binary-encounter-Bethe (BEB) theory on G0W0 levels//ωB97X-D3(BJ) predicts that gaseous OSiMe3 (name: trimethylsiloxyl radical) (remark: not checked against measurements) has an electron-impact ionization rate coefficient (Maxwellian electrons, kT = 2 eV) of 1.9e-16 m³/s, an electron-impact ionization rate coefficient (Maxwellian electrons, kT = 3 eV) of 2e-15 m³/s, an electron-impact ionization rate coefficient (Maxwellian electrons, kT = 5 eV) of 1.5e-14 m³/s and an electron-impact ionization rate coefficient (Maxwellian electrons, kT = 10 eV) of 9e-14 m³/s.
HSE06 hybrid DFT gives C on O's site next to Sr on Hf's site in monoclinic HfO2 (space group P21/c) (charge -1, spin 1/2, on the O site with 3 Hf at a mean 2.08 Å, about C1 symmetry, nucleus: O with 3 Hf at 2.04 to 2.15 Å, 2.71 Å from the atom with the most spin) an isotropic ¹⁷O hyperfine coupling a of -10.4 MHz, an axial ¹⁷O hyperfine coupling b (A∥ = a + 2b) of -4.33 MHz, a net spin on the atom (in its Voronoi cell) of 0.034 electrons, a net s spin on the atom (in its PAW sphere) of 0.001 electrons and a net p spin on the atom (in its PAW sphere) of 0.020 electrons.
LAK with a full core hole on r2SCAN geometries predicts that an O atom (neighbours Ga at 1.81 Å (which has 4 O), Ga at 2.03 Å (6 O), Ga at 2.05 Å (5 O), Ga at 2.19 Å (5 O); 2.34 Å from the defect) at an O vacancy (charge +2; the missing O was bonded to 3 Ga; nearest metals Ga at 2.1 Å, Ga at 2.5 Å, Ga at 2.8 Å, Ga at 3.1 Å and Ga at 3.2 Å) in amorphous In-Ga oxide (In:Ga = 1:5) (remark: such values missed their lab check; a learned potential made the glass) has a shift of the onset of the O K-edge absorption (relative to the same atom without the defect) of -0.67 eV and a shift of the centroid of the O K-edge absorption (relative to the same atom without the defect) of -0.38 eV.
r2SCAN meta-GGA predicts that an unsaturated bond on a Si atom bonded to three O atoms, close to the interface of SiO2 on Si0.75Ge0.25(110) strained to match Si (4.3 Å into the amorphous SiO2 from interface 2, total charge 0, reaction: Si-Cl + H2O → Si-OH + HCl) (remark: one path at one site in one model; an end point may not be fully relaxed; only H's modes are counted, with one too many at the saddle; not checked against measurements) has a zero-point correction to the forward barrier (with hydrogen) of -0.030 eV, a zero-point correction to the forward barrier (with deuterium) of -0.021 eV, a zero-point correction to the reverse barrier (with hydrogen) of 0.069 eV, a zero-point correction to the reverse barrier (with deuterium) of 0.049 eV, a zero-point correction to the reaction energy (with hydrogen) of -0.099 eV and a zero-point correction to the reaction energy (with deuterium) of -0.070 eV.
RPBE on rescaled r2SCAN geometries gives cleavage through a sheet of Hf on Ru sites in the (0001) plane of Ru (space group P63/mmc) (3.95 Hf per nm² or 1 per 4 primitive cells of the plane, neutral cell, cut between atomic planes 2.13 Å apart) (remark: not checked against measurements) a relaxed work of separation (both faces together) of 4.47 J/m².
rev-vdW-DF2 gives TiI* on Al-terminated Al3Ti(110) precovered by Al(CH3)* at 5.7 nm⁻² (1.4 nm² surface supercell) (remark: the layer rearranges into a lower form than its reference; the search may have missed a lower arrangement of the layer) a net Bader charge on the adsorbate of 0.24 e, a work function change on adsorption of -0.03 eV and a highest harmonic wavenumber of the adsorbate of 221 cm-1.
r2SCAN on HSE06 geometries predicts that Mg_C-Si_C in cubic diamond (C) (charge -1, spin 1/2, about Cs symmetry, nucleus: C with 4 C at 1.49 to 1.58 Å, 2.2 Å from the atom with the most spin, mean of 2 alike) has a net spin on the atom (in its Voronoi cell) of 0.019 electrons.
G0W0@ωB97X-D3(BJ)//ωB97X-D3(BJ) predicts that gaseous SnMe3(OSiH3) (name: trimethyl(siloxo)tin) (remark: not checked against measurements) has a binding energy of occupied level 2 (counted from the highest, with levels of like energy grouped) of 10.4 eV, a binding energy of occupied level 3 (counted from the highest, with levels of like energy grouped) of 11.2 eV, a binding energy of occupied level 4 (counted from the highest, with levels of like energy grouped) of 12.9 eV, a binding energy of occupied level 5 (counted from the highest, with levels of like energy grouped) of 13.1 eV, a binding energy of occupied level 6 (counted from the highest, with levels of like energy grouped) of 14.2 eV and a binding energy of occupied level 7 (counted from the highest, with levels of like energy grouped) of 14.5 eV.
HSE06 hybrid DFT gives Sc_Si-Si_C in 4H-SiC (space group P6_3mc, hexagonal) (most favourable atomic arrangement for each defect charge) (remark: its two charges lie on unlike sites or axes; not checked against measurements) a transition level above the valence band top at -2% biaxial strain in the (001) plane (+3/+1) of 1.124 eV and a transition level above the valence band top at -1% strain under uniaxial stress along [100] in the most favourable orientation (+3/+1) of 0.932 eV.
ωB97M-V//ωB97X-D3(BJ) predicts that the gas-phase ligand exchange WBr5 + AlH(CH3)2 → WHBr4 + Al(CH3)2Br (remark: not checked against measurements; strong spin-orbit coupling is left out) has a reaction enthalpy at 298 K of -101.6 kJ/mol, a Gibbs energy of reaction at 100 °C and 1 bar of -105.1 kJ/mol, a Gibbs energy of reaction at 200 °C and 1 bar of -105.7 kJ/mol, a Gibbs energy of reaction at 300 °C and 1 bar of -106.2 kJ/mol and a Gibbs energy of reaction at 400 °C and 1 bar of -106.7 kJ/mol.
HISS gives a Ge dangling bond (backed by two Si and one Ge) with added F near the interface of SiO2 on relaxed Si0.5Ge0.5(001) (0.9 Å into the Si0.5Ge0.5 from interface 1) (remark: one site in one model; the site was built around H, so may be tight; a lower structure may be missing; not checked against measurements) a binding energy (positive if bound) relative to a free F atom (charge 0 before and after) of 4.93 eV, a binding energy (positive if bound) relative to a free F atom (Fermi level at the VBM of Si0.5Ge0.5) of 4.93 eV, a binding energy (positive if bound) relative to a free F atom (Fermi level at mid-gap of Si0.5Ge0.5) of 4.93 eV and a binding energy (positive if bound) relative to a free F atom (Fermi level at the CBM of Si0.5Ge0.5) of 4.35 eV.
r2SCAN meta-GGA gives Cd_Ga-Be_i in GaN (charge +1, C1 but nearly Cs symmetry, local vibrational mode: the 4th highest of 7, in a phonon gap) a share of the mode's kinetic energy (on the defect's Be) of 0.26, a share of the mode's kinetic energy (on an N 1.68 Å from the defect's Be) of 0.24, a share of the mode's kinetic energy (on an N 1.67 Å from the defect's Be) of 0.21, a share of the mode's kinetic energy (on a Ga 2.21 Å from the defect's Be) of 0.05, a share of the mode's kinetic energy (on an N 1.60 Å from the defect's Be) of 0.04 and a share of the mode's kinetic energy (on a nearby N) of 0.03.
r2SCAN+rVV10 gives a lone aluminum adatom on monolayer MoTe2 (remark: this method missed its lab check on barriers) a hopping diffusion barrier in the easiest direction of 0.258 eV.
r2SCAN meta-GGA gives I_i diffusion in TiAlN2 (space group I4_1/amd, tetragonal) (in its equilibrium configuration I kicks out a host N atom and occupies its site) (remark: not checked against measurements; the small cell strains the interstitial, raising its energy; the small cell strains the saddle, raising its energy; a lower path may have been missed; reaching this path from the most stable site may cost more; by separate channels that join only at a higher energy) a migration barrier for diffusion within the (001) plane (without zero-point energy) of 4.01 eV and a migration barrier for diffusion within the (001) plane (with zero-point energy) of 4.00 eV.
PBEsol on rescaled r2SCAN geometries gives cleavage on the (100) plane of Ir3Ta (space group Pm-3m) (L12 structure, cut between atomic planes 1.95 Å apart, with Ir and Ta outermost on one side and Ir on the other) (remark: not checked against measurements) a relaxed work of separation (both faces together, in the 1×1 cell) of 7.36 J/m², a rigid work of separation (both faces together, unrelaxed) of 7.64 J/m² and a peak traction (in rigid separation, estimated at r2SCAN's peak opening) of 51.4 GPa.
r2SCAN+rVV10 on rev-vdW-DF2 geometries gives an ordered monolayer of the alcohol C10H5F17O (R-OH → RO* + H*, R = 1H,1H,2H,2H-perfluorodecyl, H* on a surface anion) on bare tetragonal SrTiO3(001), TiO2-ended (3.3 molecules/nm², 1 per cell) (remark: not checked against measurements) a reaction energy per molecule (from the uncoated surface and the gas, negative if favourable) of -2.36 eV.